First-principles data

compound  functional  remark  harmonic free energy of adsorption at 10 Pa (200 °C) [eV]  harmonic free energy of adsorption at 10 Pa (300 °C) [eV]  harmonic free energy of adsorption at 10 Pa (400 °C) [eV]
NH3 adsorbed on the Si-terminated (112) surface of tetragonal MoSi2  optB88-vdW//rev-vdW-DF2  the same calculation in rev-vdW-DF2 missed its lab check on binding energies  0.23  0.45  0.67
BHF2 adsorbed on Mo(110)  r2SCAN+rVV10//rev-vdW-DF2  the same calculation in rev-vdW-DF2 missed its lab check on binding energies  -0.19  0.06  0.31
RuCp2 adsorbed on Ru(10-15)  r2SCAN+rVV10//rev-vdW-DF2  the same calculation in rev-vdW-DF2 missed its lab check on binding energies; some starts fell apart, so it may be short-lived  -2.71  -2.45  -2.19